Simulation summary

We ran r2SCAN+U on InV2O4 (I41/amd) and found that its magnetic moment is 0.00 μB/atom.
We ran DFT-r2SCAN on RbInGeCl6 (P-1) and found that its volume is 31.2 Å³/atom.